DFT results

compound	space group	method	B0 [GPa]
Li₂C₂O₄·8H₂O	#2	r²SCAN+rVV10	28